Computed values

## unsupported 8-cation-layer (101) slab cleaved from ferroelectric o-ZrO2 (Pca21), polar axis c, with 3 × (O replaced by 2 F) on each face per 37 Å² cell
r²SCAN+rVV10 results
remark: not checked against measurements; it may have no barrier to the lower form; only metastable
vacuum level at the polarization's positive face minus that at its negative face: -1.05 eV
change in ionisation energy from the bare film (from the bulk band edge, mean of both faces): 2.58 eV

## tetragonal (P42/nmc) HfO2 with Zr on 25% of the cation sites, with the dopants filling adjacent cation planes in turn, normal to the polar phase's c axis, stress-free, Hf24Zr8O64 cell
HSE06 results
remark: the same calculation in r2SCAN+rVV10 missed its lab check; functionals disagree widely
mean static permittivity (at fixed strain): 71.0
lowest principal static permittivity (at fixed strain): 17.5
middle principal static permittivity (at fixed strain): 96.7
highest principal static permittivity (at fixed strain): 98.9

## Hf0.5Zr0.5O2 in the antipolar Pbca structure with a cation-site Ti doping level of 6.25%, clamped to the polar phase's (001) plane at -1% biaxial strain, in its own lowest orientation, one quasi-random Hf15Zr15Ti2O64 cell
PBEsol results
remark: not checked against measurements
energy relative to the polar Pca21 film: -17.2 meV per formula unit

## reaction NH* + O* → OH* + N* on Sc/Si-terminated ScSi(010) (axes c < a < b)
harmonic transition-state theory on RPBE//rev-vdW-DF2 results
remark: a lower minimum than the products' lies just after the saddle
log10 of the backward rate constant in s⁻¹ (300 °C, per site at unit coverages): 12.7

## ZnGaInO4 in P2/m, hydrogen-vacancy pair (H_i–v_Zn), Ga and Zn ordered in rows, charge 0, spin 1/2, about C1 symmetry, nucleus: O with 1 Ga at 1.89 Å and 1 Zn at 2.00 Å, with the most spin
HSE06 results
remark: this charge is never the stable one
isotropic ¹⁷O hyperfine coupling a: -47.1 MHz
axial ¹⁷O hyperfine coupling b (A∥ = a + 2b): -129 MHz
quadrupole coupling eQVzz/h of ¹⁷O: -14.3 MHz
field-gradient asymmetry η: 0.40
net spin on the atom (in its Voronoi cell): 0.870 electrons
net s spin on the atom (in its PAW sphere): 0.012 electrons

## bare Ru(0001), RuO4 adsorbed on a full inhibitor layer of ethanol (bound by EtOH → C2H5O* + ½ H2; 5.7 per nm²), less one molecule per cell,, 1.57 nm² cell
r²SCAN+rVV10 results
remark: not checked against measurements; the adsorbed precursor is ionized, so this holds only at about one per cell
molecular adsorption energy (negative if bound): -1.14 eV

## amorphous HfO2 with 6.7 OH per nm², reaction O-[C4H12NSi]* + Hf(OtBu)4 → O-Hf(OtBu)3* + [C4H12NSi]OtBu (Hf(OtBu)4 = tetrakis(tert-butoxo)hafnium) at a full inhibitor layer of bis(dimethylamino)dimethylsilane (bound by SiMe2(NMe2)2 + H* → SiC4H12N* + C2H7N; 1.7 per nm²), 1.19 nm² cell
optB88-vdW//r²SCAN+rVV10 results
remark: not checked against measurements; one patch of a glass that a learned potential made; the separated products may be too high
reaction energy (from the separated reactants to the separated products): -0.61 eV

## Si adatom on the Si termination of C40-NbSi2(10-11), ideal cut
RPBE results
remark: the same calculation in r2SCAN missed its lab check on pure metals' adatoms; its lowest form is Si vacancy plus 2 × Si adatom; a lower path may exist; may depend on the cell's size; may not be converged with the cell's size; uses lower magnetic states in which it wasn't relaxed; another, rearranged cut of this plane is lower; this ideal face wouldn't be stable in equilibrium
migration barrier (along [010]): 0.69 eV
migration barrier counted from the lowest metastable state on its path (along [010]): 0.41 eV
migration barrier (across [010]): 0.90 eV
migration barrier counted from the lowest metastable state on its path (across [010]): 0.58 eV
saddle-point energy relative to the unreconstructed defect (across [010]): 0.61 eV

## a Ge dangling bond (backed by two Si and one Ge) near the interface of SiO2 on relaxed Si0.25Ge0.75(001), 1.4 Å into the Si0.25Ge0.75 from interface 1, total charge +1, reaction: Ge-H + H on an anion → bare Ge + H2
HSE06 results
remark: one path at one site in one model; the reactants have a lower arrangement; this method missed its lab check
energy of the initial state relative to the neutral dangling bond alone, H2 in the gas and a hole at the valence edge of Si0.25Ge0.75: 0.44 eV

## Si0.5Ge0.5(100)(2×1) at 1 ML H coverage (one H on each dimer atom), reaction Ge-H* + SiHCl3 → Ge-SiHCl2* + HCl, 1.22 nm² cell
r²SCAN+rVV10 results
remark: not checked against measurements; one random arrangement of the alloy; other bonds change too
reaction energy (from the separated reactants to the adsorbed products): 0.28 eV
reaction energy (from the separated reactants to the separated products): 0.45 eV
desorption energy of the gaseous product: 0.17 eV

## antipolar orthorhombic (Pbca) ZrO2 with Ge on 6.25% of the cation sites, with the dopants filling adjacent cation planes in turn, normal to the polar phase's b axis, stress-free, Zr30Ge2O64 cell
LDA results
remark: not checked against measurements
energy relative to the polar Pca21 phase: 3.5 meV per formula unit

## Σ31 (651)[-111] symmetric tilt grain boundary in fcc Rh
PBEsol results
remark: not checked against measurements
work of separation: 4.30 J/m²

## tetragonal (P42/nmc) HfO2 with Cd on 9.38% of the cation sites and compensating vacancies on 4.69% of the O sites, stress-free, one quasi-random Hf29Cd3O61 cell
LDA results
remark: not checked against measurements; the tetragonal cell is distorted, and is tetragonal only on average
mean optical permittivity: 5.10

## monoclinic P21/c ZrO2 doped with 6.25% Ti on the cation sites, clamped to the polar phase's (001) plane at -3% biaxial strain, in its own lowest orientation, one quasi-random Zr30Ti2O64 cell
LDA results
remark: not checked against measurements
shortest edge of the pseudocubic cell: 4.845 Å
middle edge of the pseudocubic cell: 5.045 Å
longest edge of the pseudocubic cell: 5.346 Å

## bare NiSi(010), in the setting Pnma, whose b is the shortest axis, O atom (in C2H3O; bonded to C, and to Si of the surface) of reacted acetic acid (split into C2H3O (on Ni and Si) and OH (on Si)), coverage 0.89 per nm²
r²SCAN ΔSCF on r²SCAN+rVV10 geometries results
remark: its lab check passed, but had no case like this; the thin slab distorts; the surface is metastable, as it has a lower form; other products may be lower
core-level O 1s binding energy (from the Fermi level, calibrated to one measured line): 531.29 eV

## reaction 1/2 [RhCl(PF3)2]2(g) + 4/3 AlH3(N(CH3)3)(g) → RhAl(s) + 1/3 AlCl3(g) + 4/3 N(CH3)3(g) + 2 PF3(g) + 2 H2(g)
ωB97M(2) with measured sublimation enthalpies and rev-vdW-DF2's formation energy of the solid results
remark: the same calculation in ωB97M-V missed its lab check
reaction enthalpy at 298 K: -1.86 eV

## amorphous indium gallium zinc oxide with an atomic ratio of In:Ga:Zn = 5:1:6, Zn atom (with a share of the trapped electrons; neighbours O at 1.98, 1.98 and 1.99 Å; nearest metal In at 2.61 Å; 4.49 Å from the defect) at an O vacancy holding one H (charge -1; as H on metal; the missing O was bonded to 1 In, 1 Ga and 1 Zn; nearest metals Ga at 1.6 Å, In at 2.2 Å, Zn at 2.9 Å, In at 3.3 Å and In at 3.5 Å)
HSE06 ΔSCF on r²SCAN geometries results
remark: not checked against measurements; a learned potential made the glass; it may ionize in a larger cell; metals trap two of the electrons, and in HSE06 such forms are almost never as stable as charge +1; without the cell's charged background, about 0.2 eV higher per unit of positive charge
core-level Zn 2p binding-energy shift (relative to its element's mean in the defect-free film): -0.56 eV

## wurtzite GaN with Gd on 50% of the cation sites, stress-free, one quasi-random Ga24Gd24N48 cell
LDA results
remark: the same calculation in HSE06 missed its lab check; 4f levels left out
calculated band gap (counting any defect levels): 1.72 eV

## InP, indium-site zirconium (ZrIn)
r²SCAN+rVV10 results
Bader charge of the Zr atom (defect charge +1): 1.89 e

## indium interstitial in amorphous Ta50Si20N30, relaxed from the largest voids, mean over sites
r2SCAN results
remark: this method missed its lab check; a learned potential made the glass; the glass settled further at some sites; single hops understate the barrier to diffusion
barrier of the easiest single hop: 2.09 eV
solution energy at the easiest hop's saddle (against bulk In): 3.73 eV

## reaction of Co(tmeda)Cl2* with Al(C2H5)2* to form Co(tmeda)Cl* and Al(C2H5)2Cl* on Al/Co-terminated CoAl(110), tmeda: tetramethylethylenediamine
r²SCAN+rVV10//rev-vdW-DF2 results
remark: this method puts whole depositions too far uphill; the energy of spin polarization is rev-vdW-DF2's; the slab's lower magnetic state isn't used
reaction energy (each species adsorbed separately): -0.64 eV

## beta-Si3N4, silicon-site barium (BaSi)
r²SCAN with HSE06 band edges + a polaron self-interaction correction results
remark: the host's gap may be too narrow
transition level above valence band (-1/-2): 2.61 eV
transition level below conduction band (-1/-2): 3.16 eV

## gas-phase dissociation CF3CF=CHF⁻ → CHF=CF⁻ + CF3, parent molecule: (Z)-1,2,3,3,3-pentafluoropropene
ωB97M-V//ωB97X-D3(BJ) results
remark: not checked against measurements; the ion is twisted about the double bond; the ion is at best metastable
dissociation energy at 0 K: 2.65 eV

## single Au adatom on θ-TaN(0001), with a full layer of NH in the places of the next N
transition-state theory on RPBE with rev-vdW-DF2's prefactor results
remark: the same calculation in r2SCAN+rVV10 missed its lab check on barriers; the program warned about an electronic state; an idealized termination; only a scale, as the barrier is under 3 kT
rate per path of hopping in the easiest direction (25 °C): 4.2e+11 s⁻¹
rate per path of hopping in the easiest direction (100 °C): 4.4e+11 s⁻¹
rate per path of hopping in the easiest direction (250 °C): 4.6e+11 s⁻¹
rate per path of hopping in the easiest direction (400 °C): 4.7e+11 s⁻¹